Calculated properties

rev-vdW-DF2 predicts that In in place of one Co atom 4.3 Å below the Co/Si-terminated CoSi(100) surface has a h_In above the clean-surface top atomic plane of -4.28 angstrom, a displacement Δr of In from its nominal lattice site of 0.07 angstrom, a shortest In–Si distance of 2.56 angstrom, a shortest In–Co distance of 2.62 angstrom, a net charge on indium (Bader partitioning) of 0.36 e and a maximum host-atom displacement of 0.35 angstrom.
DFT (r2SCAN) predicts that an In atom (bonded to 5 O; 2.66 Å from the defect) at interstitial H (charge +1; as a hydroxyl; nearest metals Ga at 2.3 Å, In at 2.7 Å, In at 2.8 Å, Ga at 2.8 Å and In at 3.0 Å) in amorphous InGaZnO4 (remark: not checked against measurements; a learned potential made the glass; without the cell's charged background, about 0.2 eV higher per unit of positive charge; with the core hole its sign may differ) has an initial-state contribution to the In 1s binding energy shift from the average over In atoms in the defect-free film of 0.12 eV and an initial-state In 1s core-level binding energy shift relative to the same atom in the defect-free structure of 0.30 eV.
HSE06-D3//r²SCAN+rVV10 gives clean alpha-phase Al2O3(0001) substrate after WCl6 adsorption (coverage 0.73 per nm², intact) (remark: not checked against measurements; at best metastable, as a reacted form is lower in r2SCAN+rVV10) an electronic adsorption energy ΔE_ads, exothermic negative of -1.23 eV.
RPBE gives interstitial C at the Σ11 (113)[1-10] symmetric tilt grain boundary in fluorite CoSi2 (one solute atom per 0.94 nm²) (remark: not checked against measurements; the fracture surfaces are metastable) an effect of solute on work of separation, per solute atom, Rice-Wang (positive = cohesion-enhancing, negative = embrittling), without solute rearrangement to other surface sites of 0.35 eV.
HSE06//r²SCAN+rVV10 predicts that fluorinated monoclinic ZrO2(001), with 7.5 bridging F per nm² (1.07 nm² cell) has a highest occupied energy level in the top half of the slab with respect to vacuum of -8.93 eV and a LUMO level of the upper half of the slab relative to vacuum of -3.36 eV.
r²SCAN ΔSCF on r²SCAN+rVV10 geometries gives a surface O atom (bonded to 3 Hf, and to Hf of the adsorbate; 1.0 Å below the adsorbate-free surface's top heavy atom) beside the adsorbed product of the step O-H* + HfI4 → O-HfI3* + HI on surface-hydroxylated m-HfO2(-111) (2.3 OH_t and 2.3 OH_br per nm²) (coverage 0.76 per nm²) (remark: its lab check passed, but had no case like this; the product may have lower forms) an O 1s core-electron binding energy (CEBE) from the adsorbate-free substrate's vacuum level on a scale anchored to one measured line of 535.34 eV, an O 1s core-level shift with respect to the substrate line of 0.14 eV, an initial-state contribution to the O 1s core-level shift relative to the substrate peak of 0.24 eV and a relaxation contribution to the O 1s chemical shift with respect to the substrate peak of -0.10 eV.
RPBE//rev-vdW-DF2 predicts that the reaction Rh(acac)3* → Rh(CH3C(O)CHC(CH2)O)(acac)2* + H* on Rh(111) precovered with 3.8 CO per nm² (1.57 nm² cell, acac: acetylacetonate) (remark: the barrier may be too high, as the path starts above the reactants' lowest state) has a transition-state energy relative to that on the clean surface, both referenced to the gas phase of -0.26 eV.
r²SCAN-D4//ωB97X-D3(BJ) predicts that the gas-phase ion-pair formation e⁻ + HfCp2Br2 → HfCpBr2⁺ + Cp⁻ + e⁻ (remark: not checked against measurements) has a thermochemical threshold Eth(0 K) of 8.78 eV.
hybrid DFT (HSE06) predicts that the point defect Sr_{Ga} in GaN (in its lowest form at each charge) (remark: not checked against measurements) has a (0/-1) charge transition level above the VBM at -1.5% hydrostatic volume change of 0.786 eV, a (0/-1) charge transition level above the VBM at +1.5% hydrostatic volume change of 0.778 eV, a defect level E(0/-1) − Ev, (001) biaxial strain of -2% of 0.728 eV, a defect level E(0/-1) − Ev, (001) biaxial strain of +2% of 0.680 eV, an ε(0/-1) − E_VBM for the lowest-energy orientation under [100] uniaxial stress at -1% strain of 0.747 eV and an ε(0/-1) − E_VBM for the lowest-energy orientation under [100] uniaxial stress at +1% strain of 0.759 eV.
DFT (r2SCAN) gives an O atom (bonded to 3 In; 3.18 Å from the defect) at an O vacancy holding two H (charge +2; as one H on metal and a hydroxyl; the missing O was bonded to 2 In, 1 Ga and 1 Zn; nearest metals Ga at 1.9 Å, Zn at 2.4 Å, In at 2.7 Å, In at 3.0 Å and In at 3.7 Å) in amorphous multicomponent oxide with In, Ga and Zn cations in a mole ratio of 3:2:1 (remark: not checked against measurements; a learned potential made the glass; without the cell's charged background, about 0.2 eV higher per unit of positive charge; with the core hole its sign may differ) an initial-state contribution to the O 1s binding energy shift from the average over O atoms in the defect-free film of -0.14 eV and an initial-state O 1s core-level binding energy shift relative to the same atom in the defect-free structure of 0.15 eV.
RPBE//rev-vdW-DF2 predicts that the reaction HCOOH* + F* → HCOO* + HF* on the Ir(211) surface (remark: not checked against measurements) has a reaction energy at infinite separation of the adsorbed species of -0.40 eV.
HISS predicts that the point defect V_{Si} in 3C-SiC (F-43m) (net spin 0 μB at charge 0 and 1 μB at charge -1, in a metastable form at charge -1) (remark: the spin is unsure; may be a broken-symmetry spin state; this method missed its lab check) has a (1-/0) acceptor level above the valence band of 2.09 eV and a (1-/0) acceptor level below the conduction band of 0.67 eV.